Crystal  Space group  System  Theory  Remark  Result
Ca2Ir2Si  C2/c  r2SCAN structure, axes b < c < a  DFT-PBEsol  -  vF (Fermi-surface average) 4.59 ×10⁵ m/s
zincblende gallium phosphide  -  point defect Pᵢ, charge 0, spin 1/2, about Cs symmetry, nucleus: P with 4 Ga at 2.36 to 2.39 Å, 3.12 Å from the atom with the most spin, mean of 2 alike  DD-PBE0 on HSE06 geometries  the isotropic part lacks core polarization  A_iso(³¹P) 112 MHz; dipolar ³¹P hyperfine coupling T (A∥ = A_iso + 2T) 7.08 MHz